Simulation summary

Zn2LiGaSe4 [Amm2] was studied in MACE-MPA-0 (machine-learned potential), where its lowest optical phonon at the zone centre (negative if imaginary) equals 46.98 cm⁻¹.